- monoclinic (P21/c) Hf0.75Zr0.25O2 with Mg on 6.25% of the cation sites and compensating vacancies on 3.12% of the O sites, stress-free, one quasi-random Hf23Zr7Mg2O62 cell: HSE06 on r2SCAN+rVV10 geometries (remark: not checked against measurements) highest occupied level relative to that of the polar Pca2_1 phase, aligned at the anions -0.02 eV, ΔE$_{CBM}$ vs polar Pca21 phase (anion alignment) -0.09 eV
- antipolar orthorhombic (Pbca) Hf$_{0.5}$Zr$_{0.5}$O$_{2}$ co-doped with 3.12 cat.% Sr and 3.12 cat.% W, stress-free, one quasi-random Hf15Zr15SrWO64 cell: HSE06 on r2SCAN+rVV10 geometries (remark: not checked against measurements) highest occupied level relative to that of the polar Pca2_1 phase, aligned at the anions 0.00 eV, ΔE$_{CBM}$ vs polar Pca21 phase (anion alignment) -0.07 eV
- antipolar orthorhombic (Pbca) ZrO2 with N on 3.12% of the anion sites and F on 3.12% of the anion sites, stress-free, Zr32O60N2F2 cell: HSE06 on r2SCAN+rVV10 geometries (remark: not checked against measurements) highest occupied level relative to that of the polar Pca2_1 phase, aligned at the anions 0.01 eV, ΔE$_{CBM}$ vs polar Pca21 phase (anion alignment) -0.18 eV
- monoclinic P21/c Hf$_{0.5}$Zr$_{0.5}$O$_{2}$ with 6.25% cation-site Na doping and 4.69% of O sites vacant for charge compensation, stress-free, one quasi-random Hf15Zr15Na2O61 cell: HSE06 on r2SCAN+rVV10 geometries (remark: not checked against measurements) highest occupied level relative to that of the polar Pca2_1 phase, aligned at the anions -0.13 eV, ΔE$_{CBM}$ vs polar Pca21 phase (anion alignment) -0.22 eV